We ran mBEEF on Sr3N2 (P-3m1) and found that its cell volume per atom is 26.1 Å^3/atom.

When HfTeSe (C2/m) (P = 2 GPa) is calculated with SCAN+rVV10, the cell volume per atom is 26.4 Å^3/atom.

We ran MACE-MPA-0 (machine-learned potential) on Ru3Al5 (Amm2) and found that its cell volume per atom is 14.4 Å^3/atom.

We ran TM on Ba3Mg3AsP2H3 (R3) and found that its cell volume per atom is 20.8 Å^3/atom.